Calculations on CdZn3SSe2Te (Pm, no. 6) with HSE06 (remark: doubtful: it includes the strain energy of another functional's geometry) yield a mixing enthalpy with respect to Amm2 Cd4SSe2Te and Amm2 Zn4SSe2Te of 17.15 meV/atom.